Computed values

amorphous SiO2 with 4.1 OH per nm², reaction O-SiHCl2* + H2O → O-SiHCl(OH)* + HCl (co-reactant's ligand exchange; following O-H* + SiHCl3 → O-SiHCl2* + HCl; the grafted Si is bonded to one O of the surface), 1.45 nm² cell | RPBE//r²SCAN+rVV10 (remark: not checked against measurements; one patch of a glass that a learned potential made) | adsorption energy of the reactant before it reacts (negative values mean binding): -0.16 eV | reaction energy with both reactants and products at infinite separation: -0.28 eV | reaction energy from separated reactants to separated products, best site found: -0.13 eV | energy change from separated reactants to products still adsorbed on the surface: -0.28 eV | desorption energy of the gaseous product: 0.00 eV
clean Si(001)-(2×1), reaction Ga(C2H5)3(g) → Ga(C2H5)2* + C2H5* (dissociative adsorption; the two halves go to facing atoms of two dimer rows) at whichever two nearby dimer atoms give the lowest path (bare Si and bare Si), 2.36 nm² surface cell | rev-vdW-DF2//r²SCAN+rVV10 (remark: not checked against measurements) | adsorption energy of the reactant before it reacts (negative values mean binding): -1.14 eV | energy change from the separated reactants to the product, at the best site located: -3.02 eV
Si(001)-(2×1):Cl, reaction PH3(g) + Cl* → PH2* + HCl(g) (exchange with a surface group; the two bonds swap partners) at a surface Ge atom next to Si, 2.36 nm² surface cell | r²SCAN+rVV10 (remark: not checked against measurements) | adsorption energy of the reactant before it reacts (negative values mean binding): -0.13 eV | reaction energy with both reactants and products at infinite separation: 0.19 eV | energy change from separated reactants to products still adsorbed on the surface: 0.43 eV